Calculated properties

## adsorbed MoI2 on Mo(110) with preadsorbed N at 10.7 atoms/nm², 1.12 nm² cell
RPBE//rev-vdW-DF2 results
remark: the same calculation in rev-vdW-DF2 missed its lab check on clean surfaces; the surface itself rearranges; a bond is so stretched that an adsorbate may be little more than its pieces; an adsorbed state may be short-lived; the layer has a lower arrangement that the search missed
adsorption energy difference from the bare surface (positive if weaker): 0.45 eV